Computed values

DFT-r2SCAN predicts that Cd$_2$SeTe [I-42d] (under 0.5 GPa) has a computed E$_{gap}$ of 1.1 eV. DFT (LDA) predicts that AlTiSb [P4/nmm] has a density of states N(E) averaged over approximately E$_F$ ± 0.2 eV of 0.775 states/eV per atom.